First-principles data

fluorinated monoclinic HfO2(-111), with 18.3 F per nm², surface Hf atom (bonded to 3 O and 4 F, and to N of the adsorbate; 1.8 Å below the adsorbate-free surface's top heavy atom) beside intact adsorbed NMe3, coverage 0.76 per nm² by HSE06 ΔSCF on r2SCAN+rVV10 geometries (remark: its lab check passed, but had no case like this; the surface is metastable, as it has a lower form; its calibration, in a metal, may not carry over; a bond of the surface opens; less sure for a transition metal in a compound) => core-level Hf 4f7/2 binding energy (from the vacuum level of the adsorbate-free surface, calibrated to one measured line) 25.01 eV